DFT results

compound & space group & system & theory & remark & result \\
\hline
Al$_{3}$O$_{4}$ & Imma & pressure: 6 GPa & DFT-PBE & - & maximum first-shell Al–neighbour separation r$_{max}$ 2.003 Å; volumetric change -3.292 % \\
AlB2-type ZrB2 & P6/mmm & +2.4% uniaxial strain along [11-20] & DFT-PBE & without LO-TO splitting & top zone-centre optical mode 757 cm^-1 \\
Sc3In2N5 & I4/mmm & +0.5% biaxial strain in the (001) plane & r²SCAN+D3(BJ) & - & atomic volume 11.8 Å3/atom \\
Cd4S2SeTe & Pm & at 2 GPa & DFT-PBEsol & - & calculated E$_{gap}$ 0.26 eV \\
Ni$_{3}$Cu$_{3}$Sn$_{2}$ & R$\bar{3}$m & - & LDA (VWN) & - & density of electronic states g(E) within roughly 0.2 eV on either side of the Fermi level 0.434 states/eV per atom \\
NiMn & P4/mmm & - & r²SCAN+rVV10 & - & formation enthalpy -0.23 eV per atom \\
Sc3YIn2Ga3N9 & P31m & - & MACE-MPA-0 (machine-learned potential) & - & formation enthalpy -0.79 eV per atom \\
Hf$_{5}$Zr$_{2}$C$_{7}$ & C2/m & biaxial ε$_{∥}$ = -3%, (100) plane & DFT (LDA) & - & density of electronic states g(E) within roughly 0.4 eV on either side of the Fermi level 0.147 states/eV per atom \\
ordered Sn$_{0.25}$Ge$_{0.125}$Si$_{0.625}$ & Cmm2 & - & DFT-PBE & - & atomic volume 24.4 Å3/atom \\
Ta2CN & P3m1 & -1% biaxial strain in the (0001) plane & DFT-PBE & - & density of electronic states g(E) within roughly 0.2 eV on either side of the Fermi level 0.580 states/eV per atom; average band velocity magnitude at E$_{F}$ 3.464 10⁵ m/s; strain energy E$_{s}$ 2.321 meV/atom; average of the two in-plane principal stresses (tension taken as positive) -2.720 GPa \\
Ba$_{2}$TiRuO$_{6}$ & P4/mmm & - & DFT (LDA) & doubtful & maximum spin magnetic moment on a single atom 0.001 μ_B \\
AuGaS$_{2}$ & R$\bar{3}$m & - & DFT-PBEsol & - & atomic volume 19.8 Å3/atom \\